Calculated properties

Formula	Symmetry	System	Functional	Remark	Result
gaseous CF3CH=CHCF3⁻	-	doublet, anion of: (E)-1,1,1,4,4,4-hexafluoro-2-butene	ωB97X-D3(BJ)	-	least positive Hirshfeld charge on one F atom -0.17 e; most positive Hirshfeld charge on one F atom -0.12 e; Hirshfeld charge on each C atom that bears no H 0.15 e; Hirshfeld charge on each CH group -0.23 e; lowest Hirshfeld spin population on one F atom 0.01; highest Hirshfeld spin population on one F atom 0.04
TiCl4 on the bare RuAl(110) surface	-	coverage 1.00 per nm², intact	rev-vdW-DF2	the same calculation in r2SCAN+rVV10 missed its lab check; partly dissociated, with a bond stretched by over 18%; at best metastable, as a reacted form is lower in r2SCAN+rVV10	adsorption energy (negative if bound) -2.75 eV
the fcc Rh(111) / 7.1 B atoms per nm² / fcc Rh(111) junction	-	listed from the bottom up, close-packed rows parallel, the two leads twinned	LAK + Landauer transport	the same calculation in r2SCAN missed its lab check on sharp joins of pure metals; an idealized interface	specific resistance 0.639 fΩ m²; mean electron reflection probability 58.6 %; Landauer conductance per area 0.9174 ×10¹⁵ S/m²
M-phase (P21/c) HfO2 (-111) film with 6 layers of metal ions and vacuum on both sides	-	bare, doped with 2 Dy for Hf and 1 O vacancy per 44 Å² cell, dopants in the middle layers	r2SCAN on r2SCAN+rVV10 geometries	not checked against measurements	solution energy (taking up bixbyite Dy2O3 and giving off monoclinic HfO2) 0.805 eV per Dy; magnitude of the change on doping in the vacuum-level step 0.51 eV
cubic C	Fd-3m, cubic	interstitial tungsten atom (W_i)	r2SCAN	the spin is unsure; a lower state may be missing	unpaired electrons (charge +2) 0.0; unpaired electrons (charge +1) 1; unpaired electrons (charge 0) 0.0; unpaired electrons (charge -1) 1; local moment on the W atom (charge +1, in its PAW sphere) 0.34 μB; local moment on the W atom (charge -1, in its PAW sphere) 0.58 μB
rhombohedral YOF	R-3m, rhombohedral	interstitial arsenic atom (As_i)	r2SCAN	-	Bader charge of the As atom (defect charge +1) 0.59 e; Bader charge of the As atom (defect charge -1) -0.55 e
gaseous IrI2	-	-	PBE0-D3(BJ)	spin-orbit coupling is treated only roughly	Ir-I distance (centre to ligand) 2.481 Å; intrinsic atomic orbital charge on the central Ir 0.44 e; Bader charge on the central Ir 0.33 e
Si(100)-(2×1):H with one H on each dimer atom	-	etch step Cl2(g) → Cl (on its neighbour Si) + Cl (on the site's own Si), with the surface's Si-Si (the named bond) parted (the first reaction of Cl2 near the Si-Si dimer bond of (*Si)2(*SiH)SiH), 1.18 nm² cell	r2SCAN+rVV10	not checked against measurements	adsorption energy before reaction (negative if bound) -0.21 eV; reaction energy (from the separated reactants to the product) -3.49 eV
clean (0001) facet of Ru	-	reaction Ru(chd)(CO)3 → C9H7O3Ru* + H* (by C-H scission; Ru(chd)(CO)3 = tricarbonyl(1,3-cyclohexadiene)ruthenium) at a full inhibitor layer of butanal (bound by butanal → C4H7O* + ½ H2; 3.8 per nm²), less one molecule per cell,, 1.57 nm² cell	r2SCAN+rVV10	not checked against measurements; an unconfirmed saddle; the inhibitors move aside, over an unknown barrier	transition-state energy (relative to the separated reactants) -0.28 eV; activation barrier (from the adsorbed state) 0.45 eV; shift of the transition-state energy by the inhibitor (inhibited less uninhibited surface, each at its best site) 2.70 eV
vacuum-separated HfO2 (011) slab containing 8 cation planes and constructed from the non-centrosymmetric orthorhombic structure (space group Pca2_1)	-	polar axis c, with 1 × (O replaced by NH) on each face per 37 Å² cell	LDA on r2SCAN+rVV10 geometries	not checked against measurements; it may have no barrier to the lower form; sensitive to the arrangement of H; only metastable	vacuum level at the polarization's positive face minus that at its negative face -1.18 eV
Mo	Im-3m	V migration by the vacancy mechanism, path: the lowest for long-range travel, on Mo's site, paired with a vacancy of Mo	RPBE	a rival form or path lies close; the same calculation in PBEsol missed its lab check	lowest principal value of the saddle's elastic dipole less the ground state's orientation average (positive if it expands the crystal) -1.5 eV; middle principal value of the saddle's elastic dipole less the ground state's orientation average (positive if it expands the crystal) 3.6 eV; highest principal value of the saddle's elastic dipole less the ground state's orientation average (positive if it expands the crystal) 3.6 eV
(Zn, Sn)-codoped w-GaN with Zn on 12.5% and Sn on 12.5% of cation sites	-	stress-free, one quasi-random Ga36Zn6Sn6N48 cell	r2SCAN+rVV10	not checked against measurements	lattice constant a 3.228 Å; lattice constant c 5.244 Å
a-InGaZnO (In:Ga:Zn = 5:1:3)	-	Zn atom (neighbours O at 1.91, 1.96 and 1.97 Å; nearest metal Zn at 2.66 Å; 1.71 Å from the defect) at an O vacancy (charge +1; the missing O was bonded to 2 In and 2 Zn; nearest metals Zn at 1.7 Å, In at 2.1 Å, In at 2.2 Å, Zn at 2.9 Å and Zn at 3.4 Å)	HSE06 on r2SCAN geometries	not checked against measurements; a learned potential made the glass; the structure isn't a minimum in HSE06; it may ionize in a larger cell; the isotropic part lacks core polarization; this form is never the stable one in HSE06	isotropic ⁶⁷Zn hyperfine coupling 175 MHz; principal ⁶⁷Zn hyperfine value (smallest in size) 167 MHz; principal ⁶⁷Zn hyperfine value (middle in size) 168 MHz; principal ⁶⁷Zn hyperfine value (largest in size) 190 MHz
amorphous Al2O3 on amorphous InGaZnO4	-	O atom (bonded to 1 Al at 1.72 Å, 1 Zn at 1.87 Å and 1 In at 2.08 Å; 3.1 Å from the defect's centre; 2.0 Å into the amorphous InGaZnO4 from the interface) at an O vacancy with added 2 F (charge 0; 0.5 Å into the amorphous Al2O3 from the interface) in a stack	HSE06 ΔSCF	atoms' shifts narrowly missed their lab check; one small model of the interface; includes a wider rearrangement of the stack; atoms move off their sites	core-level O 1s binding-energy shift (relative to the same atom without the defect) 1.05 eV
tetragonal Al4Ca	I4/mmm, tetragonal	0.2 at.% excess Ca	RPBE + dilute-defect thermodynamics	the same calculation in r2SCAN missed its lab check on diffusion in compounds	effective activation energy at 300 °C of diffusion by the Al vacancy, formation plus migration (in the basal plane) 0.35 eV; effective activation energy at 300 °C of diffusion by the Ca antisite-vacancy pair, formation plus migration (in the basal plane) 1.27 eV; effective activation energy at 300 °C of diffusion by the Al interstitial, formation plus migration (in the basal plane) 2.46 eV
isolated neutral Nb–In diatomic system	-	lowest electronic state found, relative to the separate atoms	scalar-relativistic PBE0	not checked against measurements	interaction energy (1.4 Å apart) 45.30 eV; interaction energy (1.5 Å apart) 30.54 eV; interaction energy (1.6 Å apart) 20.59 eV; interaction energy (1.8 Å apart) 8.999 eV; interaction energy (2 Å apart) 3.206 eV; interaction energy (2.2 Å apart) 0.230 eV
non-crystalline SiO2 with 4.1 surface OH groups per square nanometer	-	pentakis(dimethylamido)tantalum adsorbed, 1.45 nm² cell	transition-state theory on r2SCAN+rVV10	not checked against measurements; one patch of a glass that a learned potential made; the slab has a lower form	Arrhenius activation energy of molecular desorption (250 °C) 1.17 eV; log10 of the prefactor of molecular desorption in s⁻¹ (250 °C) 19.8; log10 of the rate constant of molecular desorption in s⁻¹ (150 °C) 5.8; log10 of the rate constant of molecular desorption in s⁻¹ (250 °C) 8.5; log10 of the rate constant of molecular desorption in s⁻¹ (350 °C) 10.3; log10 of the rate constant of molecular desorption in s⁻¹ (450 °C) 11.6
gaseous BF2Br	-	name: bromodifluoroborane	binary-encounter-Bethe (BEB) theory on Hartree-Fock orbitals with an ωB97M-V threshold	not checked against measurements	total electron-impact ionization cross section at 12 eV 0.0355 Å²; total electron-impact ionization cross section at 15 eV 0.653 Å²; total electron-impact ionization cross section at 20 eV 1.84 Å²; total electron-impact ionization cross section at 30 eV 3.94 Å²; total electron-impact ionization cross section at 50 eV 5.94 Å²; total electron-impact ionization cross section at 70 eV 6.56 Å²
N on O's site in amorphous InGaZnO4 (cooled at 3 K/ps)	-	at an O site originally bonded to Ga at 1.85 Å, Zn at 1.97 Å, Zn at 2.14 Å, In at 2.21 Å, Fermi level at the conduction band minimum, against ½N2 and ½O2	DD-PBE0	a learned potential made the glass; not checked against measurements, and a related check on crystals missed; one site in one model; includes a lasting rearrangement of the glass	formation energy (charge +1) 6.29 eV
hydroxylated monoclinic ZrO2(-111) with 4.5 bridging OH nm⁻²	-	reaction [C2H3O2]* + Zr(NMe2)4 → NMe2* + [C2H3O2]Zr(NMe2)3* (Zr(NMe2)4 = tetrakis(dimethylamido)zirconium) at a full inhibitor layer of acetic acid (bound by AcOH + OH* → C2H3O2* + H2O; 4.5 per nm²), less one molecule per cell,, 1.33 nm² cell, gas at 10 Pa	transition-state theory on ωB97M-V//r2SCAN+rVV10	not checked against measurements; from a constrained structure, not a true saddle; the constraint may raise the top; with estimated vibrations	log10 of the rate constant of the reaction from the adsorbed state in s⁻¹ (250 °C) 2.1
the reactant complex of the gas-phase ligand exchange MoF6 + Al(C2H5)3 → Mo(C2H5)F5 + Al(C2H5)2F	-	singlet	ωB97X-D3(BJ)	-	Al-F distance (bond that the reaction forms) 2.24 Å; Al-F Mayer bond order (bond that the reaction forms) 0.10
rhombohedral BaTiO3	-	strontium dopant on a titanium site (Sr_Ti)	DD-RSH-CAM	may be too deep	transition level above valence band (0/-1) 0.16 eV; transition level below conduction band (0/-1) 5.14 eV; transition level above valence band (-1/-2) 1.42 eV; transition level below conduction band (-1/-2) 3.88 eV
the gas-phase dissociative electron attachment e⁻ + MgCp(SMe) → MgCp⁻ + SMe	-	-	ωB97M-V//ωB97X-D3(BJ)	not checked against measurements	thermochemical threshold energy at 0 K 2.29 eV
(Mg, Ti)-codoped w-AlN with Mg on 25% and Ti on 25% of cation sites	-	stress-free, one quasi-random Al24Mg12Ti12N48 cell	r2SCAN+rVV10	-	mean Born effective charge of Al (perpendicular to c) 2.70 e; mean Born effective charge of Al (along c) 2.83 e; mean Born effective charge of Mg (perpendicular to c) 1.92 e; mean Born effective charge of Mg (along c) 2.10 e; mean Born effective charge of Ti (perpendicular to c) 3.42 e; mean Born effective charge of Ti (along c) 3.66 e